CdS (space group No. 186), on the lattice of CdSe by PBEsol => calculated energy band gap 0.77 eV; vs lab value: unstrained CdS (wurtzite, P63mc): band gap 2.42 eV (at Γ)
Ga₂AlPAs₂ (space group No. 119) by PBEsol (remark: without LO-TO splitting) => maximum zone-center phonon frequency (no LO-TO splitting) 387 cm⁻¹
Ta3MnGa2C (space group Fd-3m) by PBE => unit-cell parameter a 11.65 Å
TaNb3CN3 (space group Pmm2), +1% uniaxial strain along [001] by rVV10 => average DOS within approximately ±0.2 eV of the Fermi level 0.379 states/eV per atom